r2SCAN+rVV10 predicts that P-4m2 AlInP2(100) [zincblende (110)] on Fd-3m Si(110), fit 3 has an ideal work of separation of 2.75 J/m2, a min. cross-interface atomic distance of 2.27 angstrom and an interface dipole Δ of -0.28 eV.